Simulation summary

## bare Co(0001), ordered monolayer of the phosphonic acid C11H23O3P (R-PO(OH)2 → RPO3H* + ½ H2, R = undec-10-enyl), 3.17 molecules per nm², 1 per cell
rev-vdW-DF2 results
remark: not checked against measurements; uncertain by about 0.2 μB
change in the ferromagnetic slab's spin moment on coating: 0.1 μB per molecule